Calculated properties

With r2SCAN, we obtain for the Fe-Rh-Ir compound Fe₄Rh₃Ir (space group Pmmm) a net magnetic moment μ of 2.20 Bohr magnetons per atom.
With r2SCAN, we obtain for AgIrO3 (space group P-1) a net magnetic moment μ of 0.00 Bohr magnetons per atom.
Calculations on NaOsF₈ (sodium osmium fluoride) (space group P4/nmm) with r2SCAN yield a net magnetic moment μ of 0.00 Bohr magnetons per atom.
With r2SCAN, we obtain for Rb₄IO₅ (space group I4) a net magnetic moment μ of 0.00 Bohr magnetons per atom.
Calculations on K₂CrF₅ (potassium chromium fluoride) (space group C2/c) with r2SCAN+U yield a net magnetic moment μ of 0.00 Bohr magnetons per atom.
With r2SCAN+rVV10, we obtain for UV₂Se₆ (uranium vanadium selenide) (space group C2/m) a net magnetic moment μ of 0.44 Bohr magnetons per atom.
With r2SCAN, we obtain for Ag₂NpO₂(PO₄)₂ (space group C2/m) a net magnetic moment μ of 0.07 Bohr magnetons per atom.
With r2SCAN+U, we obtain for Ba₃CrNp₂O₉ (barium chromium neptunium oxide) (space group Cm) a net magnetic moment μ of 0.00 Bohr magnetons per atom.
With r2SCAN, we obtain for the Mo-Pd-Zn compound MoPd₂Zn (space group P4/mmm) a net magnetic moment μ of 0.00 Bohr magnetons per atom.
Calculations on the Mn-Cu-Au compound MnCu₅Au₂ (space group I4/mmm) with r2SCAN yield a net magnetic moment μ of 0.00 Bohr magnetons per atom.
With r2SCAN, we obtain for Sc₂CuSi (scandium copper silicide) (space group P2₁/m) a net magnetic moment μ of 0.20 Bohr magnetons per atom.
With r2SCAN, we obtain for Hf₃VGa₂N₂ (hafnium vanadium gallium nitride) (space group P3m1) a net magnetic moment μ of 0.00 Bohr magnetons per atom.